We ran MACE-MPA-0 (machine-learned potential) on MgCu₂TiO₄ (I4̄, no. 82) and found that its formation enthalpy is -2.0 eV/atom.

We ran r2SCAN+rVV10 on K₂AsGeH (P2₁/m, no. 11) and found that its hole effective mass (harmonic mean over directions) is 0.456 m₀.

We ran LDA on Mn₃ZnC₂ (P6₃/mmc, no. 194) (FM ordering) and found that its total magnetic moment per atom is 0.8 μB/atom.

When PbZn3Se3Te (Imm2) is calculated with PET-OMAD-S (machine-learned potential), the bulk modulus is 37 GPa.